{"compound": "YMnFeGe2 (100)", "space_group": "I-4m2", "system": "thickness t = 7.8 Å", "method": "GGA-PBEsol", "density of states within about 0.2 eV of the Fermi level [states/eV per atom]": 0.809, "spin polarisation near the Fermi level [%]": -32.43, "largest spin moment on one atom [μB]": 2.817}
{"compound": "HfNbMn2", "space_group": "P4/mmm", "system": "(110) surface, 6.5 Å film", "method": "MVS", "density of states within about 0.2 eV of the Fermi level [states/eV per atom]": 0.642, "spin polarisation near the Fermi level [%]": -23.08, "largest spin moment on one atom [μB]": 2.990}
{"compound": "HfTiSi", "space_group": "P-62m", "system": "(10-10) surface, 18.0 Å film", "method": "WC", "density of states within about 0.2 eV of the Fermi level [states/eV per atom]": 0.785}
{"compound": "Hf4CuZn3", "space_group": "P4/mmm", "method": "BEEF-vdW", "density of states within about 0.2 eV of the Fermi level [states/eV per atom]": 0.787}